{"compound": "post-perovskite calcium iridate(1 3 0)", "method": "DFT (r2SCAN)", "remark": "on (130), with the saddle 0.40 eV below the gas", "activation barrier E_a for dissociative adsorption of H2(g) calculated with the r2SCAN functional [eV]": 0}
{"compound": "LaNiAsO", "space_group": "P4/nmm", "system": "(102) surface", "method": "DFT (r2SCAN)", "remark": "on (102), nearest to Ni", "activation barrier E_a for dissociative adsorption of H2(g) calculated with the r2SCAN functional [eV]": 0.62, "kinetic barrier to dissociation of surface-bound H2 with the r2SCAN meta-GGA [eV]": 0.72, "r2SCAN transition-state energy for H2 dissociation [eV]": 0.62, "r2SCAN dissociative adsorption energy of H2 (adjacent fragments) [eV]": 0.46}
{"compound": "RhLaGe2(1 3 1)", "space_group": "Cmcm", "method": "DFT (r2SCAN)", "remark": "on (131), nearest to Rh", "activation barrier E_a for dissociative adsorption of H2(g) calculated with the r2SCAN functional [eV]": 0.06}
{"compound": "AlGaMo(0 1 0)", "space_group": "Cmcm", "method": "DFT (r2SCAN)", "remark": "on (010), with the saddle 0.58 eV below the gas", "activation barrier E_a for dissociative adsorption of H2(g) calculated with the r2SCAN functional [eV]": 0}
{"compound": "CuAu-ordered copper indium sulfide(1 1 2)", "method": "DFT (r2SCAN)", "remark": "on (112), next to In and S", "activation barrier E_a for dissociative adsorption of H2(g) calculated with the r2SCAN functional [eV]": 0.56, "kinetic barrier to dissociation of surface-bound H2 with the r2SCAN meta-GGA [eV]": 0.62, "r2SCAN transition-state energy for H2 dissociation [eV]": 0.56, "r2SCAN dissociative adsorption energy of H2 (adjacent fragments) [eV]": -0.19}
{"compound": "Tl6Zr5C4(0001)", "space_group": "P-3m1", "method": "DFT (r2SCAN)", "remark": "on the first side of (0001), nearest to Tl", "activation barrier E_a for dissociative adsorption of H2(g) calculated with the r2SCAN functional [eV]": 1.64, "r2SCAN transition-state energy for H2 dissociation [eV]": 1.64, "r2SCAN dissociative adsorption energy of H2 (adjacent fragments) [eV]": 1.18}
{"compound": "marcasite-type RuP2", "space_group": "Pnnm", "system": "(101) surface", "method": "DFT (r2SCAN)", "remark": "on (101), nearest to P and Ru", "activation barrier E_a for dissociative adsorption of H2(g) calculated with the r2SCAN functional [eV]": 0.52, "kinetic barrier to dissociation of surface-bound H2 with the r2SCAN meta-GGA [eV]": 1.03, "r2SCAN transition-state energy for H2 dissociation [eV]": 0.52}
{"compound": "V7RhS14(0001)", "space_group": "P-3", "method": "DFT (r2SCAN)", "remark": "on the Rh side of (0001), with the saddle 0.20 eV below the gas", "activation barrier E_a for dissociative adsorption of H2(g) calculated with the r2SCAN functional [eV]": 0}